Calculated properties

| Formula | Case | Method | Remark | Arrhenius activation energy of the surface reaction starting from the adsorbed state at 250 °C [eV] | log k (base 10, k in s⁻¹) for the surface reaction from the adsorbed state at 250 °C | log10 of the reactive sticking coefficient at 250 °C |
|---|---|---|---|---|---|---|
| amorphous SiO2 with 4.1 OH per nm² | reaction O-H* + Hf(NMe2)4 → O-Hf(NMe2)3* + HNMe2 (Hf(NMe2)4 = tetrakis(dimethylamido)hafnium) at a full inhibitor layer of 2,2,6,6-tetramethyl-3,5-heptanedione (enol) (bound by Hthd + OH* → C11H19O2* + H2O; 1.4 per nm²), less one molecule per cell,, 1.45 nm² cell, gas at 10 Pa | transition-state theory on rev-vdW-DF2//r2SCAN+rVV10 | not checked against measurements; from a constrained structure, not a true saddle; one patch of a glass that a learned potential made; the slab has a lower form; with estimated vibrations | 0.10 | 12.1 | -2.1 |